formula  space group  theory  remark  result
CaHfN2  P4/nmm, no. 129  a calculation of effective masses (r2SCAN on HSE06's structure, without spin-orbit coupling)  or more  electron effective mass in the heaviest direction 50 m0
beta-zirconium nitride iodide  -  r2SCAN+rVV10  or more  electron effective mass in the heaviest direction 50 m0
CaZnAsI  P-3m1, no. 164  r²SCAN  or more  electron effective mass in the heaviest direction 50 m0
Th2ZrN3Br3  Pmmn, no. 59  r2SCAN+rVV10  or more  electron effective mass in the heaviest direction 50 m0; hole effective mass in the heaviest direction 50 m0
Ca2In3I7  Immm  r²SCAN  or more  electron effective mass in the heaviest direction 50 m0; hole effective mass in the heaviest direction 50 m0
Li2FeGaTe4  P-4m2, no. 115  r2SCAN+rVV10  or more  electron effective mass in the heaviest direction 50 m0
Ruddlesden-Popper strontium orthotitanate  -  r²SCAN  or more  electron effective mass in the heaviest direction 50 m0
ScOCl  R-3m  r²SCAN  or more  electron effective mass in the heaviest direction 50 m0